DFT results

crystal & space group & case & functional & calculated band gap [eV] \\
\hline
(110) Ag$_{7}$Cu surface & #123 & 8.1 Å slab & HSE06 & 0.00 \\